DFT results

1. o-Hf0.5Zr0.5O2 layer with TiN(111) contacts on both sides and a surplus of 5.6 O atoms per nm², Ti atom (bonded to 5 N at 2.04 to 2.14 Å; 2.2 Å from the defect's centre; 2.3 Å into the electrode from the electrode's outer plane that the polarization points towards) at an N vacancy (3.5 Å into the electrode from the electrode's outer plane that the polarization points towards) in a stack: r2SCAN ΔSCF (remark: atoms' shifts narrowly missed their lab check; one small model of the interface; the oxide has a head-to-head domain wall) core-level Ti 2p binding-energy shift (relative to the same atom without the defect) -0.26 eV